crystal & system & theory & remark & solute binding energy relative to a substitutional site in bulk NiSi, negative if bound [eV] \\
\hline
cobalt substituted for silicon at the (101) twin boundary in MnP-structured NiSi & most open Si substitutional site, solute coverage 1/1.01 nm⁻² & r2SCAN & not checked against measurements; the solute relaxes over 1 Å off that site & -0.07 \\